HSE06 on r2SCAN geometries predicts that Ir interstitial in a-Al$_2$O$_3$ (Fermi level at mid-gap) (remark: not checked against measurements; a learned potential made the glass) has a charge state with the lowest formation energy of 1 e. harmonic transition-state theory on rev-vdW-DF2 predicts that splitting of Al(CH$_3$)$_3$* into co-products Al(CH$_3$)$_2$* and CH$_3$* on the (110) face of tungsten (remark: this method missed its lab check on barriers; the saddle is mainly another motion than the bond's breaking) has a log10 of the rate constant of the forward reaction in s⁻¹ at 200 °C of 12.3, a log10 of the rate constant of the forward reaction in s⁻¹ at 300 °C of 12.4, a log10 of the rate constant of the forward reaction in s⁻¹ at 400 °C of 12.6, a base-10 logarithm of the per-site reverse rate constant in s⁻¹ at 300 °C and unit coverages of 5.6 and a log10 of the reactive sticking coefficient at 300 °C of 0.0.